DFT results

formula & space group & system & lab value & theory & remark & result \\
\hline
BaPtSi3 & I4mm & neutral Si interstitial, 25-atom cell & - & LAK & - & density of electronic states g(E) within roughly 0.4 eV on either side of the Fermi level 0.284 states/eV per atom \\
caesium triiodide (CsI$_3$) & Pnma & (0 0 1) surface plane, slab thickness = 15.7 Å & - & DFT-PBE & - & ionization potential 6.06 eV \\
FePtNi2 & Pmmm & (110) surface, 4.2 Å film & - & DFT-PBE & - & density of electronic states g(E) within roughly 0.2 eV on either side of the Fermi level 1.075 states/eV per atom; degree of spin polarisation around E$_F$ -59.66 %; largest local magnetic moment (spin contribution) 3.047 μB \\
Ga2PAs & C2/m & (001) surface, 6.7 Å film & bulk GaP0.5As0.5 (alloy, F-43m): band gap 2.05 eV & HSE06@PBE & - & calculated electronic band gap 1.16 eV \\
rhombohedral aluminium carbide & - & (11$\bar{2}$0) surface plane, slab thickness = 6.7 Å & - & DFT-PBE & - & E$_{vac}$ − E$_{CBM}$ 3.28 eV \\
intermetallic InSn & C2/m & (0 1 0) surface plane, slab thickness = 5.7 Å & - & DFT-PBE & doubtful: the average over energy may be far from the value at the Fermi level itself, and can even change the other way & density of electronic states g(E) within roughly 0.2 eV on either side of the Fermi level 0.434 states/eV per atom \\
ScLaBiFeO$_6$ & R3 & - & - & DFT-PBEsol & not the ground state & Voigt–Reuss–Hill shear modulus 57.65 GPa; E$_{VRH}$ 149.1 GPa; C$_{11}$ 253.6 GPa; C$_{12}$ 123.8 GPa; C$_{13}$ 71.01 GPa; C$_{33}$ 130.8 GPa \\
potassium zinc arsenide K$_4$ZnAs$_2$ & R$\bar{3}$m & neutral lithium at an interstitial site (Li$_{\mathrm{i}}$), 28-atom host supercell & - & DFT-PBEsol & - & displacement d$_{max}$ of the most displaced host atom 2.924 Å \\
CuInSTe & R3m & (11$\bar{2}$0) surface plane, slab thickness = 6.3 Å & - & DFT-PBEsol & - & surface energy per unit area 0.37 J m-2 \\
strontium titanium ruthenium oxide Sr$_2$TiRuO$_6$ & P4/mmm & neutral oxygen monovacancy (V$_{\mathrm{O}}$) (next to 2 Ti), 30-atom supercell, referenced to the pure elements & - & BLYP & doubtful: it includes the strain energy of another functional's geometry & defect formation enthalpy ΔH$_f$ 3.42 eV \\
hafnium titanium nitride HfTi$_5$N$_6$ & P$\bar{1}$ & - & - & DFT-r2SCAN & - & density of electronic states g(E) within roughly 0.4 eV on either side of the Fermi level 0.395 states/eV per atom \\
GeC$_2$Si$_3$N$_8$ & Pm & - & - & DFT (LDA) & - & CBM effective mass 0.55 mₑ \\